DFT results

(110) Sc₂ZnAl surface [P4/mmm, No. 123], film thickness 4.7 Å / r2SCAN / surface formation energy: 1.43 J/m^2
(10-10) MgHfSn₂ surface [R-3m, No. 166], film thickness 8.6 Å / PBEsol / surface formation energy: 0.97 J/m^2
(100) Ba₂MgP₂ surface [Cmc2₁, No. 36], film thickness 4.4 Å / r2SCAN / surface formation energy: 0.61 J/m^2
(110) CoCuAl₂ surface [Fm-3m, No. 225], film thickness 10.2 Å / EAM (force field) / surface formation energy: 1.28 J/m^2
(010) Ca₃Ga₄Al₂ surface [C2/m, No. 12], film thickness 4.4 Å / r²SCAN+SOC (remark: doubtful: it includes the strain energy of another functional's geometry) / surface formation energy: 0.96 J/m^2
(010) NiTi surface [Pnma, No. 62], film thickness 4.1 Å / mBEEF (remark: doubtful: it includes the strain energy of another functional's geometry) / surface formation energy: 2.16 J/m^2
(001) Mo₂Rh₂Pt₅ surface [C2/m, No. 12], film thickness 15.6 Å / PET-MAD-S 1.6 (machine-learned potential) / surface formation energy: 2.92 J/m^2
Mg2RuH6 [Fm-3m], (111) surface, 7.6 Å film / BLYP (remark: doubtful: it includes the strain energy of another functional's geometry) / surface formation energy: 0.25 J/m^2
(100) Ti₂PtSi₂ surface [P4/mbm, No. 127], film thickness 15.4 Å / r2SCAN / surface formation energy: 2.11 J/m^2
ZrTa5Mo6 [Immm], (001) surface, 20.4 Å film / r²SCAN+D3(BJ)+SOC (remark: doubtful: it includes the strain energy of another functional's geometry) / surface formation energy: 3.36 J/m^2
CaRuAsF [P4/nmm], (100) surface, 4.0 Å film / PBEsol / surface formation energy: 1.26 J/m^2
NbPt2 [I4/mmm], (110) surface, 7.2 Å film / r2SCAN / surface formation energy: 1.79 J/m^2